First-principles data

We ran PET-OMAD-S (machine-learned potential) on the orthorhombic Pt2Cu (001) surface [Pnma, no. 62] (12.2 Å thin film) and found that its surface energy σ is 1.87 J/m^2. We ran rigid-ion Morse (force field) on the orthorhombic Sc2TiO5 (001) surface [Cmcm, no. 63] (5.0 Å thin film) and found that its surface energy σ is 1.49 J/m^2. When the orthorhombic SrZn3 (100) surface [Pmmn, no. 59] (10.7 Å thin film) is calculated with HSE06 hybrid DFT (remark: doubtful: it includes the strain energy of another functional's geometry), the surface energy σ is 0.79 J/m^2. When the cubic LaYAgCu (110) surface [F-43m, no. 216] (10.2 Å thin film) is calculated with r2SCAN meta-GGA, the surface energy σ is 0.91 J/m^2. We ran SevenNet-l3i5+D3(BJ) (machine-learned potential) on the tetragonal Sr2Ca2SbBiO (100) surface [I4mm, no. 107] (4.8 Å thin film) and found that its surface energy σ is 0.74 J/m^2. We ran r2SCAN+SOC on the orthorhombic Ti3MoRh (001) surface [Cmcm, no. 63] (4.4 Å thin film) (remark: doubtful: it includes the strain energy of another functional's geometry) and found that its surface energy σ is 2.19 J/m^2. We ran GGA-PBEsol on the tetragonal YScN2 (110) surface [I4_1/amd, no. 141] (16.6 Å thin film) and found that its surface energy σ is 2.31 J/m^2. When the tetragonal TiPtAu (110) surface [I4mm, no. 107] (7.1 Å thin film) is calculated with HISS+SOC (remark: doubtful: it includes the strain energy of another functional's geometry), the surface energy σ is 1.72 J/m^2.